Q: What does DFT-r2SCAN give for Zn4SeSPo2 (I-4) (+3% uniaxial strain along [110], other dimensions held)?
A: The energy difference ΔE with respect to the unstrained lattice is 6.381 meV per atom and the axial stress under uniaxial loading (tensile positive) is 2.564 GPa.

Task: estimate the DFT-r2SCAN result for Mg$_{2}$CdZnTe$_{4}$ (I$\bar{4}$).
Answer: E$_{f}$ -0.80 eV per atom

Q: What does r2SCAN+SOC give for SrYAl$_{4}$ (I$\bar{4}$m2)?
A: The E$_{f}$ is -0.32 eV per atom.

Task: estimate the DFT-HSE06 result for ZrAgGa (I4mm).
Answer: E$_{f}$ -0.28 eV per atom

Task: estimate the MACE-MPA-0+D3(BJ) (machine-learned potential) result for In$_{2}$LuAlSe$_{2}$S$_{4}$ (P1).
Answer: G$_{VRH}$ 27.87 GPa, Hill Young's modulus E$_{H}$ 74.33 GPa, frequency of the highest optical mode at Γ in the computed cell 332.9 cm⁻¹, mixing energy relative to In$_{2}$LuAlS$_{6}$ and In$_{2}$LuAlSe$_{6}$ in the R3 structure 6.697 meV per atom, ν$_{VRH}$ 0.333 and longitudinal sound velocity v$_{l}$ (polycrystalline) 4.522 km s⁻¹

Q: What does DFT-r2SCAN give for Tl$_{2}$H$_{2}$I$_{3}$Br (Fmm2) ((001) in-plane biaxial strain of -1%)?
A: The wavenumber of the lowest-lying optical phonon at the Brillouin zone centre (negative if imaginary) is 19.95 cm⁻¹.

Q: What does DFT-r2SCAN give for Sr$_{2}$ZnPBi (P2$_{1}$/m)?
A: The V/N is 31.1 Å³/atom.

Q: What does DFT (LDA) give for tritin tetraoxide (P2$_{1}$/c) ((100) in-plane biaxial strain of +3.6%)?
A: The wavenumber of the lowest-lying optical phonon at the Brillouin zone centre (negative if imaginary) is 78.34 cm⁻¹.

Task: estimate the DD-RSH-CAM result for BaMg$_{2}$Se$_{3}$ (Immm).
Answer: computed energy gap 2.92 eV

Task: estimate the r2SCAN+SOC result for K3Sc2AlSb3H3 (R3).
Answer: computed energy gap 1.72 eV

Task: estimate the DFT-HSE06 result for AgAuAl2O4 (P-6m2).
Answer: computed lowest direct bandgap 2.789 eV

Task: estimate the DFT-PBEsol result for ZrTi$_{2}$Si$_{2}$ (P4/mbm).
Answer: E$_{f}$ -0.83 eV per atom

Q: What does PBEsol+U give for Zr3MnO (Pm-3m) (-3% uniaxial strain along [110]) (remark: doubtful)?
A: The V/N is 17.2 Å³/atom.

Task: estimate the DFT (LDA) result for Zn$_{2}$ZrN$_{2}$ (P$\bar{3}$m1).
Answer: V/N 11.9 Å³/atom

Task: estimate the r2SCAN+rVV10 result for HfCrSi2C4 (P3m1) (on the lattice of HfTaSi2C4).
Answer: highest spin moment of any atom 2.045 μB

Task: estimate the DFT-r2SCAN result for Al$_{3}$BP$_{4}$ (Amm2).
Answer: cell length a 3.700 Å, length of lattice vector b 7.448 Å, c-axis length 10.61 Å, ρ 2.450 g/cc and mean distance to the closest neighbouring atom 2.187 Å